compound; space group; method; result
trigonal SiSb4S7; P-3m1; DFT (r2SCAN); effective mass of electrons 0.24 m_e
trigonal Be3Hg5S7Se; P3m1; PET-OMat-S (machine-learned potential); formation energy -0.32 eV/atom